* EuC2 (space group I4/mmm), (110) surface, ending in EuC2 over EuC2: DFT (r2SCAN) outer atoms move out from slab middle (Eu) -0.09 Å, outer atoms move out from slab middle (C) 0.03 Å